First-principles data

compound & space group & method & VB1–VB2 splitting [eV] \\
\hline
tetragonal Na₂CaHfH₈ & I-4 & r²SCAN & 0.31 \\
Cs4Cd2PbSn & Amm2 & r²SCAN & 0.34 \\
triclinic C₁₆H₁₂Ca₃N₂O₁₆ & P-1 & r2SCAN+rVV10 & 0.02 \\
tetragonal RbNaCdTe₂ & I-4m2 & r2SCAN+rVV10 & 0.17 \\
tetragonal Ba₅OS₄ & I4 & r2SCAN+rVV10 & 0.00 \\
orthorhombic Cs₂LiCuH₄ & Fddd & r²SCAN & 0.00 \\
tetragonal Tl₃Ge₂Br₇ & I4/mmm & r2SCAN+rVV10 & 0.35 \\
orthorhombic LaYO₃ & - & r²SCAN & 0.00 \\
orthorhombic CsYCdF₆ & Imma & r²SCAN & 0.54 \\
monoclinic NaNdSiS₄ & P2₁/m & r²SCAN & 0.07 \\
monoclinic Cs₄GeTe₆ & P2₁/c & r2SCAN+rVV10 & 0.00 \\
C13H18O2S5 & C2/c & r2SCAN+rVV10 & 0.02 \\
Cs6OTe2 & Fm-3m & r2SCAN+rVV10 & 0.00 \\
monoclinic Pb₂O₃ & P2₁/c & r²SCAN & 0.09 \\
orthorhombic TbErAg₂S₄ & Cmm2 & r²SCAN & 0.45 \\
rhombohedral SrB₂TeO₆ & R-3 & r²SCAN & 1.59 \\
monoclinic RbMgInP₂ & C2/m & r2SCAN+rVV10 & 0.00 \\
monoclinic Li₂YBiTe₄ & P2/m & r2SCAN+rVV10 & 0.45 \\
orthorhombic Ba(BF₄)F & Amm2 & r²SCAN & 0.00 \\
CuRhSnSe4 & Imma & r²SCAN & 0.00 \\
Sm2O2(CO3) & Cmcm & r²SCAN & 0.06 \\
Mg2Ga2Se3S2 & P-3m1 & r2SCAN+rVV10 & 0.00 \\
triclinic C₁₃H₁₃F₂IN₂ & P-1 & r2SCAN+rVV10 & 0.08 \\
Tb3Si2S8I & C2/c & r²SCAN & 0.02 \\
Tl2SeS4 & C2/m & r2SCAN+rVV10 & 0.82 \\
triclinic C₁₄H₂₄AuKN₂O₆S₂ & P-1 & r2SCAN+rVV10 & 0.41 \\
CaAl2B28 & P1 & r²SCAN & 0.08 \\
monoclinic CaBiCuSe₃ & P2₁/m & r2SCAN+rVV10 & 0.29 \\
triclinic C₈H₁₄AgNO₅S & P-1 & r2SCAN+rVV10 & 0.25 \\
orthorhombic K₂BaCeBr₈ & Pmmm & r2SCAN+rVV10 & 0.11 \\
tetragonal K₅PdAuO₂ & P4/mmm & r2SCAN+rVV10 & 0.00 \\
C10H24Br6Ga2P2 & P-1 & r2SCAN+rVV10 & 0.04 \\